Within transition-state theory on optB88-vdW//r2SCAN+rVV10, pentakis(dimethylamido)tantalum adsorbed on a full inhibitor layer of bis(dimethylamino)dimethylsilane (bound by SiMe2(NMe2)2 + H* → SiC4H12N* + C2H7N; 2.1 per nm²) on a-SiO2 slab with 4.1 surface OH per nm² (1.45 nm² slab cell, gas phase at 10 Pa) (remark: not checked against measurements; one patch of a glass that a learned potential made; the slab has a lower form; with estimated vibrations) is found to have a log10(θ) at adsorption-desorption equilibrium for the intact molecule, 250 °C, reactions ignored of -5.6.
Within ωB97X-D3(BJ), gaseous Mo(EtCp)2H2⁻ (doublet, anion of: bis(ethylcyclopentadienyl)dihydridomolybdenum) (remark: the ion is at best metastable) is found to have a Hirshfeld charge q(Mo) of 0.33 e, a Hirshfeld charge on each ethylcyclopentadienyl ligand of -0.51 e, a Hirshfeld partial charge of each terminal H ligand at the Mo center of -0.15 e, an integrated spin density on the Mo atom (Hirshfeld partitioning) of 0.67, a lowest Hirshfeld spin population on one ethylcyclopentadienyl ligand of 0.13 and a highest Hirshfeld spin population on one ethylcyclopentadienyl ligand of 0.20.
MoO2Br2 on NH-precovered Mo(110) (7.1 NH/nm²) (A = 1.12 nm²) was studied in rev-vdW-DF2 (remark: this method missed its lab check on clean surfaces; the layer rearranges into a higher form than its reference, and a lower one may exist; it may split as it lands; the layer has a lower arrangement that the search missed; the search may have missed a lower arrangement of the layer), where its weakening of adsorption relative to the clean surface (positive if weaker) equals 0.62 eV.
Fe-doped polar orthorhombic ZrO2 (Pca2₁) with Fe on 18.8% of cation sites and charge-compensating vacancies on 4.69% of O sites (stress-free, one Zr26Fe6O61 SQS, most favourable unconstrained ferroelectric reversal path identified in a cell of 32 f.u.) was studied in r2SCAN+rVV10 (remark: not checked against measurements; the path passes a structure below both polar states; the saddle is unconfirmed; its saddle is one of uniform reversal), where its energy barrier for polarization reversal equals 5.1 meV per formula unit.